Simulation summary

Within r2SCAN shifted to the HSE06 gap, CuCNH<sub>2</sub>S<sub>2</sub> in P2<sub>1</sub>2<sub>1</sub>2<sub>1</sub> is found to have a threshold energy for direct absorption of 1 per micrometer of 2.88 eV, a calculated absorption onset relative to the band gap of 0.13 eV, a threshold energy for direct absorption of 10 per micrometer of 3.04 eV, a direct-transition absorption coefficient α(589 nm) of 0.00 per μm and a theoretical maximum power conversion efficiency of a 0.5 μm thick solar cell from direct absorption of 5.8 %.
Within r2SCAN, Ga<sub>4</sub>SrO<sub>7</sub> in Pmn2<sub>1</sub> is found to have a splitting of the top two valence bands of 0.00 eV.